First-principles data

- Al5P3N2 (space group R3m): DFT (PBE) E_f -0.6 eV atom⁻¹